formula  space group  functional  ρ [g/cm^3]  mean nearest-neighbour (NN) spacing [angstrom]  a [angstrom]  unit-cell parameter c [angstrom]  mean radius of the first coordination shell around the selenium site [angstrom]
Ge2Ga2Se5  P-3m1  rev-vdW-DF2  5.665  2.651  3.832  15.66  2.728